Computed values

| Compound | Symmetry | System | Method | Result |
|---|---|---|---|---|
| MgTe | F-43m, #216 | ε_[111] = -1.5%, uniaxial | HSE06+BSE | median photon energy hν for optical transitions 4.431 eV |
| CaB2O4 | Cccm, #66 | - | r2SCAN meta-GGA | Θ_D (elastic) 770.9 K |